## Pd2InSb (P-6m2), Sn substituting for In, 1 in 8
DFT-LDA results
remark: doubtful: it includes the strain energy of another functional's geometry
substitution energy E_sub: -0.26 eV

## hexagonal Hf6PdIn2 (P-62m, hexagonal), point defect Sn_In, 1 out of 6
PET-OMat-S (machine-learned potential) results
substitution energy E_sub: -0.69 eV

## monoclinic YSc6InN8 (C2/m, monoclinic), point defect O_N (next to 4 Sc and 2 Y), 1 out of 16
HSE results
substitution energy E_sub: -2.91 eV

## stannite-type Cu2CdSnSe4, point defect Cr_Sn, 1 out of 4
r²SCAN+rVV10 results
substitution energy E_sub: 0.12 eV

## CaMg3C4O12 (R32), Se substituting for O (site 2 of 3), 1 in 24
MACE-MPA-0 (machine-learned potential) results
substitution energy E_sub: 5.46 eV

## orthorhombic K2CuP (Cmcm, orthorhombic), point defect Ag_Cu, 1 out of 8
r²SCAN+rVV10 results
substitution energy E_sub: 0.02 eV

## tetragonal ordered In0.2Ga0.8P0.6As0.4 (I-4m2, tetragonal), point defect Ge_As, 1 out of 6
HSE results
remark: doubtful: it includes the strain energy of another functional's geometry
substitution energy E_sub: 1.58 eV

## YScAl2N4 (R3m), Sr substituting for Y, 1 in 4
BLYP results
remark: doubtful: it includes the strain energy of another functional's geometry
substitution energy E_sub: 3.79 eV